DFT results

Task: estimate the HISS result for N on O's site in amorphous In-Ga-Zn oxide (In:Ga:Zn = 3:1:2) (at an O site originally bonded to Ga at 1.95 Å, In at 2.08 Å, In at 2.19 Å, In at 2.27 Å, Fermi level at the conduction band minimum, against ½N2 and ½O2) (remark: a learned potential made the glass; not checked against measurements, and a related check on crystals missed; one site in one model).
Answer: formation energy in charge state +1 5.22 eV and formation energy in charge state -1 3.31 eV

Q: What does transition-state theory on optB88-vdW//r²SCAN+rVV10 give for tricarbonyl(trimethylenemethane)ruthenium adsorbed on a full inhibitor layer of methanesulfonic acid (bound by MeSO3H + OH* → CH3SO3* + H2O; 3.4 per nm²) on amorphous SiO2 with 4.1 OH per nm² (1.45 nm² cell) (remark: not checked against measurements; one patch of a glass that a learned potential made; the slab has a lower form; with estimated vibrations)?
A: The Arrhenius E<sub>des</sub> for intact molecular desorption at 250 °C is 0.72 eV, the log10 of the rate constant for non-dissociative desorption in s⁻¹ at 150 °C is 9.0, the log10 of the rate constant for non-dissociative desorption in s⁻¹ at 250 °C is 10.6 and the log10 of the rate constant for non-dissociative desorption in s⁻¹ at 350 °C is 11.7.

Q: What does transition-state theory on rev-vdW-DF2//r²SCAN+rVV10 give for (2,4-dimethylpentadienyl)(ethylcyclopentadienyl)ruthenium adsorbed on a full inhibitor layer of acetylacetone (enol) (bound by Hacac + NH2* → C5H7O2* + NH3; 3.4 per nm²), less one molecule per cell, on amorphous Si<sub>3</sub>N<sub>4</sub> film surface with NH<sub>2</sub> and NH site densities of 4.3 and 4.3 nm⁻², respectively (1.16 nm² cell) (remark: not checked against measurements; crowded by its periodic images; one patch of a glass that a learned potential made; the slab has a lower form; with estimated vibrations)?
A: The Arrhenius E<sub>des</sub> for intact molecular desorption at 250 °C is 0.68 eV, the log10 of the rate constant for non-dissociative desorption in s⁻¹ at 150 °C is 10.8 and the log10 of the rate constant for non-dissociative desorption in s⁻¹ at 250 °C is 12.4.

Task: estimate the optB88-vdW//rev-vdW-DF2 result for the elementary step HCHO* + * → HCO* + H* on TaSi<sub>2</sub>(10-12) with Si termination (remark: the same calculation in rev-vdW-DF2 missed its lab check; the surface itself rearranges).
Answer: energy barrier for the surface reaction from the adsorbed initial state 1.18 eV and transition-state energy relative to the gas-phase reactant -0.86 eV

Q: What does PBEsol + defect scattering theory give for off-center Ar on Mo's site in MoSi2 (I4/mmm) (remark: not checked against measurements; only the initial slope, as a whole at.% may add far less; may not be converged with the cell's size)?
A: The average residual resistivity per at.% over crystal directions, dilute limit is 163 μΩ cm per at.%.

Task: estimate the r²SCAN+rVV10 on r²SCAN geometries result for an extra copper atom in fluorosilicate glass (SiOF) with F content of 7% (Fermi level at mid-gap) (remark: not checked against measurements; the glass is a bond-switching model).
Answer: stable charge state q 1 e

Task: estimate the HSE06 ΔSCF on r²SCAN geometries result for interstitial H next to interstitial N in monoclinic HfO2 (P21/c) (charge 0, atom: N with 1 H at 1.02 Å, 1 O at 1.49 Å and 4 Hf at 2.20 to 2.94 Å, part of the defect) (remark: such values missed their lab check).
Answer: N 1s core-level binding energy shift relative to substitutional N on the O site in charge state -1 3.69 eV

Q: What does DFT (r2SCAN) give for an O atom (neighbours In at 2.11 Å (which has 6 O), In at 2.12 Å (4 O), In at 2.20 Å (5 O), In at 2.20 Å (6 O); 2.68 Å from the defect) at an O vacancy holding one H (charge +1; as H on metal; the missing O was bonded to 4 In; nearest metals In at 2.2 Å, In at 2.2 Å, In at 2.3 Å, In at 2.3 Å and In at 3.4 Å) in amorphous In-Ga-Zn oxide (In:Ga:Zn = 10:1:1) (remark: not checked against measurements; a learned potential made the glass; without the cell's charged background, about 0.2 eV higher per unit of positive charge; with the core hole its sign may differ)?
A: The initial-state contribution to the O 1s binding energy shift from the average over O atoms in the defect-free film is 0.23 eV and the ΔE<sub>B</sub>(O 1s, initial state) with respect to the same site in the defect-free cell is 0.38 eV.

Q: What does RPBE//rev-vdW-DF2 give for the reaction CHCHCHO* → CHCHCO* + H* on Cu(111) (remark: not checked against measurements)?
A: The reaction energy with each species adsorbed separately is 0.53 eV.

Q: What does r²SCAN+rVV10//rev-vdW-DF2 give for the CF<sub>3</sub>CHO/Rh(111) adsorption system (remark: the same calculation in rev-vdW-DF2 missed its lab check; the slab's lower magnetic state isn't used)?
A: The chemisorption or physisorption energy (negative if bound) is -1.63 eV and the energy of formation from H<sub>2</sub>O(g), CH<sub>4</sub>(g), HF(g) and H<sub>2</sub>(g) is 3.55 eV.

Task: estimate the r²SCAN+rVV10//rev-vdW-DF2 result for the reaction Cu(P(CH3)3)(acac)* → Cu(CH3C(O)CHC(CH2)O)(P(CH3)3)* + H* on Al-terminated θ-CuAl2(001) (acac: acetylacetonate) (remark: the same calculation in rev-vdW-DF2 missed its lab check; a reactant or product has no intact minimum).
Answer: transition-state energy relative to the gas-phase reactant -2.16 eV

Task: estimate the ωB97M-V/SMD//B3LYP-D4 result for the aqueous cleavage of the Ge-F bond of [GeF5-F]²⁻ by acid hydrolysis with H3O⁺ (3 further explicit waters, etchant at 1 mol/L, dissociative path) (remark: this method missed its lab check).
Answer: ΔG‡ component at 25 °C from the electronic energy in vacuum -923.4 kJ/mol, continuum solvation component of the Gibbs free energy barrier at 25 °C 933.5 kJ/mol, zero-point vibrational energy (ZPVE) contribution to the Gibbs energy of activation at 25 °C 4.3 kJ/mol, thermal enthalpy contribution to ΔG‡ at 25 °C -1.3 kJ/mol and −TΔS‡ at 25 °C 54.3 kJ/mol

Task: estimate the r²SCAN+rVV10//rev-vdW-DF2 result for the surface reaction W(CH<sub>3</sub>)<sub>5</sub>_ads → W(CH<sub>3</sub>)<sub>4</sub>_ads + CH<sub>3</sub>_ads on tetragonal WSi<sub>2</sub>(112), Si termination (remark: the same calculation in rev-vdW-DF2 missed its lab check; further bonds break past the saddle; the top lies below the separated reactants or products).
Answer: energy barrier for the surface reaction from the adsorbed initial state -0.11 eV

Task: estimate the PBEsol on HSE06 geometries result for a vacancy on the silicon sublattice in Si<sub>2</sub>N<sub>2</sub>O (#36) (charge +1, spin 1/2, about C1 symmetry, nucleus: Si with 1 O at 1.62 Å and 3 N at 1.71 to 1.74 Å, 3.49 Å from the atom with the most spin) (remark: the state is in doubt; the isotropic part lacks core polarization).
Answer: Si-29 contact hyperfine constant 8.77 MHz and A<sub>dip</sub>(²⁹Si) (A∥ = A<sub>iso</sub> + 2A_dip) -0.35 MHz

Task: estimate the scalar-relativistic r²SCAN result for an isolated pair of neutral Y and Ta atoms (lowest electronic state found, classical scattering by the repulsive part of the potential, Ta striking Y at rest, by laboratory energy) (remark: not checked against measurements).
Answer: S<sub>n</sub> at 304 eV 662 eV Å², S<sub>n</sub> at 911 eV 1300 eV Å², S<sub>n</sub> at 3035 eV 2480 eV Å² and S<sub>n</sub> at 9106 eV 4130 eV Å²

Q: What does optB88-vdW//rev-vdW-DF2 give for the dissociation of adsorbed SiH<sub>3</sub>I into adsorbed SiH<sub>3</sub> and I on the Si/Ti-terminated Ti<sub>5</sub>Si<sub>3</sub>(0001) surface (remark: the same calculation in rev-vdW-DF2 missed its lab check; the program warned about an electronic state; it probably has a faster way to split)?
A: The transition-state energy relative to the gas-phase reactant is -2.37 eV.

Q: What does optB88-vdW//r²SCAN+rVV10 give for the reaction Hf(NMe2)4 → Hf(NMe2)3* + NMe2* (Hf(NMe2)4 = tetrakis(dimethylamido)hafnium) on bare CoSi2(111), ending in a Si-Co-Si trilayer (1.10 nm² cell) (remark: r2SCAN+rVV10 missed its lab check on barriers; crowded by its periodic images)?
A: The activation energy E<sub>a</sub> referenced to the adsorbed state is 0.56 eV and the ΔE<sub>TS</sub> (vs. separated reactants) is -2.52 eV.

Task: estimate the HISS + one-dimensional multiphonon theory with HSE06 coupling result for N on O's site next to a vacancy of O in InGaZnO4 (P2/m) (with its cations ordered, on the O site with 2 Ga + 2 Zn neighbours at a mean 1.99 Å and the O site with 2 Ga + 2 Zn neighbours at a mean 1.99 Å, net spin 1 μB at charge +2 and 0 μB at charge +1, in a metastable form at charge +2) (remark: the pair isn't bound at some charges; such values missed their lab check badly, and real capture can be far faster).
Answer: direct nonradiative multiphonon hole capture cross section at T = 300 K, initial charge state +1 5.4e-18 cm²

Task: estimate the HSE06 (relaxed in HSE06) result for O_i defect in amorphous In-Ga oxide, cation ratio In:Ga = 1:2 (remark: a learned potential made the glass; not checked against measurements, and a related check on crystals missed).
Answer: standard deviation over sites of the effective correlation energy U 0.46 eV

Task: estimate the HSE06 band edges on the r²SCAN+rVV10 line-up result for a parallel-plate capacitor of wurtzite-type Al<sub>0.67</sub>Sc<sub>0.33</sub>N(0001) with both Ta(111) plates grounded (8 cation planes thick, ordered alloy with zigzag chains of the rarer cation, bcc Ta strained to fit the film, single domain) (remark: this method missed its lab check; the electrode is strained by up to 5.3%; an electrode reconstructed; an interface reacted).
Answer: Φ<sub>n</sub> (P pointing away from the interface) 1.40 eV, n-type SBH (polarization into the interface) 0.94 eV, p-type SBH (polarization away from the interface) 2.64 eV and hole Schottky barrier height with polarization pointing toward the interface 3.11 eV

Q: What does ωB97M-V//ωB97X-D3(BJ) give for the gas-phase dissociation SiMe(SH)⁺ → SiMe⁺ + SH (remark: not checked against measurements)?
A: The fragmentation energy at 0 K is 2.41 eV.

Q: What does DFT (r2SCAN) give for antipolar orthorhombic (Pbca) ZrO2 with Ce on 12.5% of the cation sites, with the dopants filling adjacent cation planes in turn, normal to the polar phase's a axis (stress-free, Zr28Ce4O64 cell) (remark: not checked against measurements)?
A: The total energy relative to the ferroelectric orthorhombic phase (Pca21) is -5.1 meV per formula unit.

Q: What does DFT (r2SCAN) give for Sn-doped Σ13 (431)[-111] symmetric tilt grain boundary in bcc Mo (substituting for Mo 3.5 Å from the boundary plane, one solute atom per 1.01 nm²) (remark: this method missed its lab check)?
A: The E<sub>seg</sub> vs. substitutional solute in bulk Mo (E<sub>seg</sub> < 0: segregation favored) is 0.06 eV.

Task: estimate the HSE06 on r²SCAN geometries result for a Zn atom (bonded to 4 O; 3.34 Å from the defect) at interstitial H (charge -1; as a hydroxyl; nearest metals Ga at 2.3 Å, In at 2.5 Å, Ga at 2.6 Å, In at 2.8 Å and Ga at 2.9 Å) in amorphous In-Ga-Zn oxide (In:Ga:Zn = 1:2:1) (remark: such values missed their lab check; a learned potential made the glass; it may ionize in a larger cell; metals trap two of the electrons, and in HSE06 such forms are almost never as stable as charge +1; includes a lasting rearrangement of the glass).
Answer: ⁶⁷Zn quadrupole coupling constant (C_Q) 20.1 MHz